Computed values

Formula & Space group & System & Method & Remark & Average electron effective mass [m_e] \\
\hline
B$_{2}$SbP & Pmc2$_{1}$ & - & PBEsol+D3(BJ) & doubtful: the gap is so narrow that the bands may be inverted & 0.28 \\
CsRbCu$_{2}$SSe & Amm2 & (1+1) SL & HSE06 & - & 0.42 \\
TiSiO$_{4}$ & I4$_{1}$md & - & PBEsol & - & 1.87 \\
Cu$_{2}$AlGaTe$_{4}$ & Pc & (2+2) SL & PBEsol & - & 0.07 \\
Li$_{2}$LaBiSe$_{4}$ & P2/m & - & r2SCAN & - & 0.37 \\
RbCsKCu3P2 & R-3m & 2 + 2 superlattice & PBEsol & - & 0.43 \\
CaMgPb$_{2}$P$_{4}$ & P222$_{1}$ & (2+2) SL & PBEsol & - & 0.12 \\
Sc2SeSF2 & P21/m & 4 + 4 superlattice & HSE06 & - & 0.45 \\
CsSrSb & P4/nmm & - & mBJ & doubtful & 0.84 \\
delafossite CuInO$_{2}$ & R-3m & - & HSE06 & - & 0.46 \\
BaInSnH & P3m1 & - & PBEsol & - & 0.04 \\
Cs$_{2}$MnCdBr$_{6}$ & P-3m1 & (1+1) SL & LDA+U & - & 0.37 \\